* CaRh2Cu4 (space group I4/mmm, no. 139): r2SCAN meta-GGA Curie temperature 251 K, spin wave stiffness 821 meV Å², exchange stiffness 3.8 pJ/m
* Cd3SiO5 (space group P4/nmm, no. 129), native cadmium interstitial, in the growth environment that most promotes this defect: r2SCAN with HSE06 band edges (remark: further charges may be stable) formation energy with Fermi level at valence band top (charge +2) -1.97 eV, formation energy with Fermi level at valence band top (charge +1) 0.48 eV, formation energy with Fermi level at valence band top (charge 0) 2.98 eV
* LaPd2Au4 (space group I4/mmm, no. 139): r2SCAN meta-GGA field gradient Vzz (Au) 21.8 ×10²¹ V/m², field gradient's asymmetry (Au) 0.94, quadrupole coupling size (Au) 288 MHz, highest NQR line (Au) 164 MHz
* AuIr(SO4)2 (space group C2/m), 193Ir Mössbauer spectrum: r2SCAN meta-GGA quadrupole splitting (Ir) 1.00 mm/s, field gradient Vzz (Ir) 6.48 ×10²¹ V/m², field gradient's asymmetry (Ir) 0.10